trigonal WTi3SSe7 in P3m1, #156, keeping the WMo3SSe7 lattice by r2SCAN+D3(BJ)-ATM+SOC → density of electronic states g(E) within roughly 0.4 eV on either side of the Fermi level 0.272 states/eV per atom
rhombohedral K2BaMo2O8 in R-3m, #166 by DFT (PBEsol) → B_0 37 GPa
HfLuB4 in Pmmm by PET-OMAD-S (machine-learned potential) → volume 10.2 Å³/atom
rhombohedral LiCa2AgCl6 in R3, #146 by AM05 → volume 24.4 Å³/atom
CdHgZn4S2Te4 in C222 by DFT (r2SCAN) → electron band mass 0.10 m_e
W2NbIr in Ama2 by r2SCAN+D3(BJ)-ATM → calculated E_gap 0.00 eV
RbNbS2 in P-6m2 by DFT (PBEsol) → volume 20.4 Å³/atom
monoclinic zirconium oxide in P21/c, #14 by r2SCAN+D3(BJ) → mean clamped-ion dielectric constant 4.854, long-wavelength refractive index n_∞ averaged over polarisation directions 2.203 [lab value: refractive index = 2.13 (monoclinic, at 589 nm); ZrO2 (phase not stated): electronic permittivity = 4.8 (refractive index squared)]
SrCaHg2Sn2 in P3m1 by hybrid DFT (HSE06) (remark: without LO-TO splitting) → maximum zone-center phonon frequency (no LO-TO splitting) 175 1/cm
hexagonal CdTi5 in P-6m2, #187, under 10 GPa by DFT (r2SCAN) → cell length a 2.876 angstrom, c-axis length 13.83 angstrom, density 5.897 g/cc, average nearest-neighbor distance 2.778 angstrom, average distance from the Cd site to its 12 nearest neighbors 2.920 angstrom
tetragonal Ca2PtAuN in P4/mmm, #123 by hybrid DFT (HSE06) (remark: without LO-TO splitting) → maximum zone-center phonon frequency (no LO-TO splitting) 756 1/cm
cubic CuSnBi in F-43m, #216 by DFT (r2SCAN) (remark: without LO-TO splitting) → maximum zone-center phonon frequency (no LO-TO splitting) 108 1/cm
tetragonal In2GaAl2N5 in I-4m2, #119 by DFT (r2SCAN) → electron band mass 0.17 m_e
monoclinic NaLiZnSeS in Cm, #8 by DD-r2SCANH → calculated E_gap 3.34 eV
LaAuSO2 in P21, -3.6% biaxial strain in the (001) plane by HSE12 → volume 19.4 Å³/atom
Co3Pt6Cu2Ni in C2/m by EAM (force field) → volume 12.8 Å³/atom
GaAl4N5 in I-4 by HISS → calculated E_gap 5.34 eV
rhombohedral Pd2CuSn4 in R-3m, #166, (10-10) in-plane biaxial strain of +1.6% by DFT (LDA) → density of electronic states g(E) within roughly 0.2 eV on either side of the Fermi level 0.371 states/eV per atom, E_strain 3.792 meV per atom, half-trace of the in-plane stress tensor (compression negative) 1.836 GPa
Rh2Ni4AlGe5 in I4/mmm by DFT (r2SCAN) → E_f -0.18 eV/atom
NaAlS2 in R3m by DFT (r2SCAN) → volume 18.0 Å³/atom
rhombohedral aluminium sulphide (Al2S3) in R-3, #148 by HSE12+SOC → calculated E_gap 3.52 eV [lab value: Al2S3 (α, P61): band gap = 4.1 eV (300 K)]
tetragonal Ga2SiSe in I-42d, #122, (100) in-plane biaxial strain of +0.5% by DFT (r2SCAN) → E_strain 0.359 meV per atom, half-trace of the in-plane stress tensor (compression negative) 0.493 GPa
monoclinic Li2PbGeS3Se in Cm, #8, (010) in-plane biaxial strain of -2% by TASK → calculated lowest direct band-gap energy E_dir 3.187 eV
tetragonal ScCuSe2 in P-421m, #113, keeping the ScCuS2 lattice by r2SCAN+D3(BJ) (remark: doubtful) → mean clamped-ion dielectric constant 11.91, long-wavelength refractive index n_∞ averaged over polarisation directions 3.451
orthorhombic HfNbN in Cmmm, #65 by optB86b-vdW → calculated E_gap 0.00 eV
tetragonal LiBaSH in P4/nmm, #129 by DFT (r2SCAN) (remark: doubtful) → harmonic mean of the directional hole effective masses 1.048 m_e
hexagonal ScTaN2 in P63/mmc, #194 by DFT (LDA) → E_f -2.10 eV/atom
PdCuGa2 in P4/mmm by WC → density of electronic states g(E) within roughly 0.2 eV on either side of the Fermi level 0.233 states/eV per atom, Fermi velocity averaged over the Fermi surface 10.80 10⁵ m/s
orthorhombic MoPd in Pmma, #51 by PBEsol+DMFT → largest screened d-shell local moment in the paramagnetic phase 0.120 μB, maximum equal-time d-shell moment 1.787 μB, ratio of the quasiparticle effective mass to the band mass 1.133
monoclinic Ga2AlTe3 in C2/m, #12, under uniaxial strain of -2.4% in the [010] direction by r2SCAN+D3(BJ) → longest center-to-vertex distance in the Al coordination polyhedron 2.644 angstrom, mean transverse strain ε_trans 0.647 %
tetragonal HfCoPt2 in P4/mmm, #123 by PBEsol+DMFT → largest screened d-shell local moment in the paramagnetic phase 0.609 μB, maximum equal-time d-shell moment 1.523 μB, ratio of the quasiparticle effective mass to the band mass 1.776
Sc2C in P63/mmc by DFT (LDA) → E_f -0.45 eV/atom